r²SCAN+rVV10 run on Rb2S2 (Immm), temperature: 300 K finished: a-axis κ_ph within one 100 nm crystallite = 2.6 W/m-K, intragrain lattice thermal conductivity along b for a grain size of 100 nm = 1.1 W/m-K, c-axis lattice thermal conductivity of a single 100 nm grain = 1.3 W/m-K